1. epsilon-tantalum nitride(10-10) slab [No. 189], 7.5 Å thick film: GGA-PBEsol average nearest-neighbor distance 2.076 Å, film thickness t from the outermost nuclear positions 5.589 Å, shortest nearest-neighbor distance 2.042 Å
2. orthorhombic NiGe [Pnma], (100) surface, 13.3 Å film: GGA-PBEsol average nearest-neighbor distance 2.337 Å, film thickness t from the outermost nuclear positions 12.54 Å, shortest nearest-neighbor distance 2.300 Å
3. WAlAs(110) slab [No. 107], 7.0 Å thick film: GGA-PBEsol average nearest-neighbor distance 2.590 Å, film thickness t from the outermost nuclear positions 4.957 Å, shortest nearest-neighbor distance 2.513 Å
4. fcc cobalt(111) slab, 18.3 Å thick film: GGA-PBE average nearest-neighbor distance 2.458 Å, film thickness t from the outermost nuclear positions 16.15 Å, shortest nearest-neighbor distance 2.432 Å
5. SnCuO2 [No. 99], 2D sheet, N = 4 layers: rVV10 average nearest-neighbor distance 2.044 Å, geometric thickness (center to center of the outermost atoms) 14.62 Å, avg. interlayer spacing 4.351 Å
6. ordered Ga0.5Al0.5N(010) slab [No. 26], 11.0 Å thick film: GGA-PBE average nearest-neighbor distance 1.882 Å, film thickness t from the outermost nuclear positions 9.000 Å, shortest nearest-neighbor distance 1.826 Å
7. orthorhombic platinum silicide(001) slab, 12.0 Å thick film: GGA-PBE average nearest-neighbor distance 2.427 Å, film thickness t from the outermost nuclear positions 10.98 Å, shortest nearest-neighbor distance 2.389 Å
8. CdZnO2 [Pmc21], (010) surface, 12.0 Å film: GGA-PBEsol average nearest-neighbor distance 2.002 Å, film thickness t from the outermost nuclear positions 9.882 Å, shortest nearest-neighbor distance 1.940 Å